First-principles data

At the r2SCAN+SOC level, a neutral Rh vacancy defect (v_Rh) in Sc₃Rh₂Ag (space group P4/mmm) (24-atom supercell, elemental reference states) (remark: doubtful) shows a defect formation energy of 2.66 eV. According to HSE06, a neutral La-on-Y antisite in La2YNi (space group Pnma) (32-atom cell, from the pure elements) (remark: doubtful: it includes the strain energy of another functional's geometry) has a defect formation energy of 0.10 eV. According to r2SCAN+rVV10, a neutral S vacancy defect (v_S) (site 3 of 3) in La₃CoGaS₇ (space group P6₃) (24-atom supercell, elemental reference states) (remark: doubtful: it includes the strain energy of another functional's geometry) has a defect formation energy of 3.25 eV. At the HSE06 level, a neutral H interstitial in Cd3Hg3Se2Te4 (space group P1) (24-atom cell, from the pure elements) (remark: doubtful: it includes the strain energy of another functional's geometry) shows a defect formation energy of 1.23 eV. At the rev-vdW-DF2 level, a neutral Y vacancy defect (v_Y) in YAuSi (space group P6₃/mmc) (24-atom supercell, elemental reference states) (remark: doubtful: it includes the strain energy of another functional's geometry) shows a defect formation energy of 4.31 eV. According to PBEsol, a neutral Ga-on-In antisite (site 2 of 5) in In5Ga3P6As2 (space group Pm) (32-atom cell, from the pure elements) has a defect formation energy of -0.24 eV. At the r2SCAN-L level, a neutral C interstitial in Y5CS5 (space group P-1) (33-atom cell, from the pure elements) (remark: doubtful: it includes the strain energy of another functional's geometry) shows a defect formation energy of -0.41 eV. At the LDA level, a neutral Mo-on-Te antisite defect (Mo_Te) in ordered MoSe₁.₅Te₀.₅ (space group R3m) (24-atom supercell, elemental reference states) (remark: doubtful: it includes the strain energy of another functional's geometry) shows a defect formation energy of 4.39 eV. According to MACE-MPA-0 (machine-learned potential), a neutral Pt-on-In antisite in WPt9In2 (space group P4/mmm) (24-atom cell, from the pure elements) has a defect formation energy of 1.56 eV. At the PET-OMat-S (machine-learned potential) level, a neutral Pd vacancy in PdSn2 (space group Fm-3m) (24-atom cell, Sn-rich) shows a defect formation energy of 0.31 eV. At the PBEsol level, a neutral Sn interstitial (Snᵢ) in Sn₂SiGeO₈ (space group C2) (24-atom supercell, elemental reference states) shows a defect formation energy of 0.59 eV. According to r2SCAN, a neutral Zr vacancy defect (v_Zr) (14-fold site) in Zr₆CoSn₂ (space group P6̄2m) (27-atom supercell, elemental reference states) has a defect formation energy of 3.26 eV. According to r2SCAN, a neutral Fe vacancy (site 2 of 3) in ScFeAl (space group Amm2) (36-atom cell, from the pure elements) has a defect formation energy of 1.42 eV. At the HSE06 level, a neutral Se vacancy defect (v_Se) (site 1 of 7) in ordered ZnS₀.₁₂₅Se₀.₈₇₅ (space group P3m1) (48-atom supercell, elemental reference states) (remark: doubtful: it includes the strain energy of another functional's geometry) shows a defect formation energy of 3.78 eV. At the r2SCAN level, a neutral Ta vacancy defect (v_Ta) (site 1 of 3) in Ta₅WMo₆ (space group Immm) (24-atom supercell, elemental reference states) shows a defect formation energy of 4.79 eV. According to HSE06, a neutral In vacancy defect (v_In) in Sc₄InS₂ (space group Cmcm) (28-atom supercell, elemental reference states) (remark: doubtful: it includes the strain energy of another functional's geometry) has a defect formation energy of 2.32 eV. At the r2SCAN level, a neutral S interstitial (Sᵢ) in Mn₂Cr₃AlS₈ (space group R3̄m) (28-atom supercell, elemental reference states) shows a defect formation energy of 2.03 eV. At the LDA level, neutral interstitial H (Hᵢ) in InGa₃Al₂N₆ (space group C222) (24-atom supercell, elemental reference states) (remark: doubtful: it includes the strain energy of another functional's geometry) shows a defect formation energy of 2.35 eV. According to r2SCAN, a neutral Nb-on-Al antisite in YNb2Al4 (space group I4/mmm) (28-atom cell, from the pure elements) has a defect formation energy of 1.57 eV. According to r2SCAN, a neutral Te-on-Sn antisite defect (Te_Sn) in Pb₂Sn₂Se₃Te (space group Pmmm) (32-atom supercell, elemental reference states) (remark: doubtful) has a defect formation energy of 1.31 eV. At the r2SCAN+SOC level, a neutral Ti-on-Hf antisite (next to 6 N) in Hf3Ti2C2N3 (space group R-3m) (40-atom cell, from the pure elements) (remark: doubtful: it includes the strain energy of another functional's geometry) shows a defect formation energy of 0.00 eV. According to MACE-MPA-0 (machine-learned potential), neutral interstitial H (Hᵢ) in HfSnO₄ (space group P4̄2₁m) (24-atom supercell, elemental reference states) has a defect formation energy of 0.00 eV. At the PET-OMat-S (machine-learned potential) level, a neutral Pd vacancy defect (v_Pd) (next to 12 Pd) in Pd₅Si (space group Cmcm) (36-atom simulation cell, Si-rich chemical potentials) shows a defect formation energy of 0.65 eV. At the PBEsol level, a neutral Mg-on-Zn antisite in a sheet of MgZnBi (24-atom cell, from the pure elements) shows a defect formation energy of -0.12 eV.